Calculations on the etch step *In + *OH + HF(g) + NH3(g) → *In-F + H2O(g) + NH3(g) (HF turning OH into H2O, with NH3 as the proton's relay) on hydroxylated bixbyite In$_{2}$O$_{3}$(111) (3.4 bridging OH nm⁻²) (1.78 nm² cell) with r²SCAN+rVV10 (remark: the saddle covers only a later part of the step) yield a O-In distance at the transition state (a bond that the reaction breaks, longer of two) of 3.51 Å.